* MgB4 (space group Pnma), wavelength: 638: HSE06 with independent particles, at long wavelengths long-wave refractive index by independent particles on HSE06's bands 3.09, long-wave birefringence by independent particles on HSE06's bands 0.451
* CuFe2GaTe4 (space group I-42m): HSE06 volume 28.6 Å³ per atom
* CaMn3O12V4 (space group C2/m): r²SCAN+U net moment 0.95 μB per atom
* švenekite (As2CaH4O8), (1-21)-oriented surface: r2SCAN surface energy 0.39 J/m²
* scheelite-type KO4Ru: PBEsol+DMFT at 600 K magnetic ions' share of the states at the poorer edge of the gap by DMFT, taken as 0 if there is no gap or a wide band sets it 0.00 %
* LiMn2N3 (space group Cmc21): r2SCAN net moment 0.00 μB per atom
* EuPrTe2 (space group R-3m): r²SCAN+rVV10 energy of formation -1.83 eV per atom
* Ge2PSb3Zn2 (space group C2): G0W0 with spin-orbit coupling theoretical band gap 0.63 eV